Computed values

amorphous In-Zn oxide (In:Zn = 5:1), In atom (bonded to 6 O; 3.68 Å from the defect) at interstitial H (charge -1; as H on metal; nearest metals Zn at 1.7 Å, In at 2.0 Å, Zn at 2.5 Å, Zn at 3.2 Å and In at 3.3 Å) | LAK on r2SCAN geometries (remark: such values missed their lab check, which had only other elements; a learned potential made the glass; usually not the lowest form at this charge; the sign means little, as η is near 1) | C_Q(¹¹⁵In) 157 MHz
amorphous mixed oxide of indium, gallium and zinc in the atomic proportions 3:1:1, In atom (bonded to 6 O; to 5 O without the defect; 2.48 Å from the defect) at interstitial H (charge -1; as a hydroxyl; nearest metals Ga at 2.4 Å, In at 2.5 Å, In at 2.6 Å, Ga at 2.9 Å and In at 3.1 Å) | r²SCAN (remark: such values missed their lab check, which had only other elements; a learned potential made the glass; it may ionize in a larger cell; metals trap two of the electrons, and in HSE06 such forms are almost never as stable as charge +1; includes a lasting rearrangement of the glass) | C_Q(¹¹⁵In) -100 MHz | quadrupolar asymmetry 0.43
a-InZnO (In:Zn = 1:2), In atom (bonded to 5 O; to 6 O without the defect; 2.43 Å from the defect) at an O vacancy (charge +2; the missing O was bonded to 2 In and 2 Zn; nearest metals Zn at 2.1 Å, Zn at 2.3 Å, In at 2.4 Å, In at 2.4 Å and Zn at 2.8 Å) | LAK on r2SCAN geometries (remark: such values missed their lab check, which had only other elements; a learned potential made the glass; includes a lasting rearrangement of the glass) | C_Q(¹¹⁵In) 181 MHz
amorphous mixed oxide of indium, gallium and zinc in the atomic proportions 10:1:1, In atom (bonded to 6 O at 2.06 to 2.29 Å) (the lower in coupling of 2 such), sample 5, generated by quenching, no defect introduced | HSE06 on r2SCAN geometries (remark: such values missed their lab check, which had only other elements; a learned potential made the glass) | C_Q(¹¹⁵In) -205 MHz
a-InGaO (In:Ga = 3:1), In atom (bonded to 5 O and 1 H; to 6 O without the defect; 1.92 Å from the defect) at an O vacancy holding two H (charge 0; as two H on metals; the missing O was bonded to 4 In; nearest metals In at 2.2 Å, In at 2.2 Å, In at 2.2 Å, In at 2.4 Å and In at 3.7 Å) | HSE06 on r2SCAN geometries (remark: such values missed their lab check, which had only other elements; a learned potential made the glass; the sign means little, as η is near 1) | C_Q(¹¹⁵In) -206 MHz